Simulation summary

monoclinic Zr3I4Br2 (Cm, no. 8) / vdW-DF-cx / net moment: 0.00 μB/atom
monoclinic Hf3Ac2O9 (C2/m, no. 12) / DFT-r2SCAN / net moment: 0.00 μB/atom